{"formula": "ScPTe", "sg": "Pnma", "xc": "r2SCAN meta-GGA", "V_zz(Sc) [×10²¹ V/m²]": -0.51, "Sc quadrupolar asymmetry parameter η_Q": 0.64, "absolute value of eQV_zz/h at the scandium nucleus [MHz]": 2.70, "maximum scandium nuclear quadrupole resonance (NQR) frequency [MHz]": 0.553, "V_zz(P) [×10²¹ V/m²]": -10.4, "P quadrupolar asymmetry parameter η_Q": 0.54}
{"formula": "Ba3CaU2O9", "sg": "P-3m1", "xc": "r2SCAN+U", "largest spin magnetic moment in an atom-centered sphere [μB]": 0.88}
{"formula": "MnZr2TaO8", "sg": "C2/m", "xc": "r2SCAN+U", "molecular-field ordering temperature [K]": 13, "Curie–Weiss temperature [K]": 13}
{"formula": "Ba2SI2", "sg": "R-3m", "xc": "r2SCAN+rVV10", "energy offset between the first and second valence bands [eV]": 0.09}
{"formula": "Pt5Zn", "sg": "Cmmm", "xc": "r2SCAN meta-GGA", "bare Drude plasma energy [eV]": 4.92, "lowest principal unscreened plasma frequency [eV]": 4.05, "localized surface plasmon resonance quality factor −ε_1/ε_2 at 633 nm": 0.63, "solar absorptivity of the opaque material [%]": 27, "daylight transmittance of a 10 nm film [%]": 16, "hyperbolic bandwidth [eV]": 0.00}
{"formula": "TaPd2Pt8", "sg": "C2/m", "xc": "r2SCAN meta-GGA", "Ta 5d projected DOS at the Fermi level (states/eV per Ta atom)": 0.25, "Pd 4d projected DOS at the Fermi level (states/eV per Pd atom)": 0.97, "Pt 5d projected DOS at the Fermi level (states/eV per Pt atom)": 1.04}
{"formula": "Rb2Cu2PuS4", "sg": "C2/m", "xc": "HSE06 hybrid DFT", "computed E_gap [eV]": 0.99}
{"formula": "InAl2F9", "sg": "P321", "xc": "HSE06 hybrid DFT", "computed E_gap [eV]": 7.85}
{"formula": "PdAuZn6", "sg": "C2/m", "xc": "r2SCAN meta-GGA", "hyperbolic bandwidth [eV]": 0.00, "mean imaginary dielectric constant ε₂ due to interband transitions at wavelengths of 800 to 2500 nm": 37}
{"formula": "C14H13NO3S", "sg": "P-1", "xc": "r2SCAN+rVV10", "absolute value of eQV_zz/h at the sulfur nucleus [MHz]": 9.95, "maximum sulfur nuclear quadrupole resonance (NQR) frequency [MHz]": 5.01}
{"formula": "Ag9Au2Sb", "sg": "P4/mmm", "xc": "r2SCAN meta-GGA", "total DOS at the Fermi energy calculated with SOC [per eV per atom]": 0.29}
{"formula": "Sr2Ag4SnSb3", "sg": "P-4m2", "xc": "r2SCAN+rVV10", "reflectivity at 450 nm [%]": 42, "reflectivity at 550 nm [%]": 36, "reflectivity at 633 nm [%]": 39, "reflectivity at 650 nm [%]": 41}
{"formula": "RbLi2SnF8", "sg": "P-1", "xc": "HSE06 hybrid DFT", "max. abs. magnetic moment per F atom (within atomic spheres) [μB]": 0.48}
{"formula": "RhIrO4", "sg": "Cmmm", "xc": "r2SCAN meta-GGA", "interband part of Im ε(ω) at a photon energy of 3 eV": 8.1, "interband part of Im ε(ω) at a photon energy of 5 eV": 4.0}
{"formula": "AgRhF4", "sg": "C2/c", "xc": "r2SCAN meta-GGA", "effective hole mass along a direction 8° from the a axis [m0]": 2.2, "hole effective mass at 8° from the normal to the ab plane [m0]": 6.8, "hole effective mass along [010] [m0]": 13}
{"formula": "Bi2Ta6O19", "sg": "P6_3/mcm", "xc": "r2SCAN meta-GGA", "average volume per atom [Å³ per atom]": 12.8}